First-principles data

compound & case & method & remark & Δω$_{harm}$ (H→D at the defect) [cm-1] & harmonic isotopic frequency ratio ω_H/ω$_D$ (D substituted for the H atom of the defect) \\
\hline
wurtzite GaN & vacancy-hydrogen pair (V$_{\mathrm{N}}$–H$_{\mathrm{i}}$), charge 0, Cs symmetry, local vibrational mode: the highest of 3, an asymmetric Ga-H-Ga stretch & r2SCAN & rough, as the stretch pulls hard on its neighbours & -511.6 & 1.401 \\